Calculated properties

Compound; Functional; Remark; Result
non-crystalline Sn₀.₆₇Zn₀.₂₆W₀.₀₇O₁.₈₁; r2SCAN+rVV10; a learned potential made the glass; "material density 6.358 g/cm^3; Young's modulus 111 GPa; avg. CN of cations 5.43; average distance between bonded atoms 2.033 Å; E_form -1.76 eV/atom"
non-crystalline La₀.₅Te₀.₅O₁.₇₅; r2SCAN+rVV10; a learned potential made the glass; "material density 5.677 g/cm^3; Young's modulus 50.4 GPa; avg. CN of cations 5.56; average distance between bonded atoms 2.326 Å; E_form -2.41 eV/atom"
non-crystalline silicon barium aluminum oxynitride (Ba/(Si+Ba+Al) = 0.14, Al/(Si+Ba+Al) = 0.1, N/(N+O) = 0.16); r2SCAN; a learned potential made the glass; dielectric constant κ (static) 6.66
amorphous Sb15Te65S20; r2SCAN+rVV10; a learned potential made the glass; "material density 5.333 g/cm^3; Young's modulus 19.0 GPa; average coordination number 2.39; average distance between bonded atoms 2.734 Å; E_form 0.0252 eV/atom"
non-crystalline Sn₀.₁Ge₀.₁₆Se₀.₇₄; r2SCAN; a learned potential made the glass; dielectric constant κ (static) 8.96
non-crystalline Si₀.₁₉Sb₀.₁₂Se₀.₅₄S₀.₁₅; r2SCAN with HSE06's shift; "a learned potential made the glass; this method failed a lab check: Tauc gap, between like materials"; computed Tauc band gap 1.93 eV
amorphous Hf53Al47 oxynitride with 23% N; r2SCAN with HSE06's shift; a learned potential made the glass; "computed Tauc band gap 4.16 eV; n at 633 nm 2.085"
non-crystalline Ge₀.₁₉Te₀.₁₇Se₀.₅₉S₀.₀₅; r2SCAN+rVV10; a learned potential made the glass; "material density 4.406 g/cm^3; Young's modulus 15.3 GPa; average coordination number 2.40; average distance between bonded atoms 2.424 Å; E_form -0.0868 eV/atom"
non-crystalline aluminum silicon oxynitride (Si/(Al+Si) = 0.35, N/(N+O) = 0.42); r2SCAN+rVV10; a learned potential made the glass; "material density 3.020 g/cm^3; Young's modulus 177 GPa; avg. CN of cations 4.23; average distance between bonded atoms 1.797 Å; E_form -2.27 eV/atom"
non-crystalline Ge₀.₁₁As₀.₁₆Te₀.₇₃; r2SCAN+rVV10; a learned potential made the glass; "material density 5.486 g/cm^3; Young's modulus 20.0 GPa; average coordination number 2.48; average distance between bonded atoms 2.700 Å; E_form 0.0949 eV/atom"
non-crystalline Hf₀.₃₅La₀.₂₅Y₀.₂₅Ti₀.₁₅O₁.₇₅; r2SCAN+rVV10; a learned potential made the glass; "material density 6.827 g/cm^3; Young's modulus 119 GPa; avg. CN of cations 6.48; average distance between bonded atoms 2.243 Å; E_form -3.74 eV/atom"
amorphous Zn35Al27Si22In16 oxide; r2SCAN; a learned potential made the glass; dielectric constant κ (static) 9.60
non-crystalline Si–C (42 at.% Si and 58 at.% C, 2.236 g/cm3); r2SCAN+rVV10; a learned potential made the glass; "Young's modulus 182 GPa; average distance between bonded atoms 1.858 Å; E_form 0.431 eV/atom; pressure (−Tr(σ)/3) -7.4 GPa"
amorphous Fe78B13Ta9; r2SCAN; a learned potential made the glass; "material density 8.743 g/cm^3; average coordination number 12.3; average distance between bonded atoms 2.546 Å; E_form 0.0819 eV/atom"
non-crystalline Al₀.₆Si₀.₄O₁.₇; r2SCAN; a learned potential made the glass; E_form -3.014 eV/atom
non-crystalline Hf₀.₈₅Ti₀.₀₈Ta₀.₀₇O₂.₀₄; r2SCAN; a learned potential made the glass; dielectric constant κ (static) 19.6
non-crystalline silicon boron oxynitride (B/(Si+B) = 0.06, N/(N+O) = 0.64); r2SCAN with HSE06's shift; a learned potential made the glass; "computed Tauc band gap 4.83 eV; n at 633 nm 1.857"
non-crystalline Ge₀.₁₄Sb₀.₂₅Se₀.₆₁; HSE06; a learned potential made the glass; computed gap without tail states 2.13 eV
non-crystalline Si₀.₁₈As₀.₀₇Se₀.₄₀₅S₀.₃₄₅; r2SCAN+D3; a learned potential made the glass; E_form -0.278 eV/atom
non-crystalline La₀.₃₅Al₀.₃₄Sr₀.₃₁O₁.₃₄; r2SCAN+rVV10; a learned potential made the glass; "material density 4.864 g/cm^3; Young's modulus 79.1 GPa; avg. CN of cations 5.67; average distance between bonded atoms 2.336 Å; E_form -3.39 eV/atom"
non-crystalline In₀.₄₁Sn₀.₃₄Ga₀.₂₅Ox; r2SCAN; a learned potential made the glass; dielectric constant κ (static) 14.6
non-crystalline B-H-C-N (29 at.% H, 15 at.% C and 10 at.% N, balance B, 2.484 g/cm3); r2SCAN; a learned potential made the glass; dielectric constant κ (static) 8.29
non-crystalline silicon barium oxynitride (Ba/(Si+Ba) = 0.27, N/(N+O) = 0.32); r2SCAN; a learned potential made the glass; dielectric constant κ (static) 9.34
non-crystalline C-B-H (28 at.% B and 7 at.% H, balance C, 3.063 g/cm3); r2SCAN; a learned potential made the glass; dielectric constant κ (static) 13.7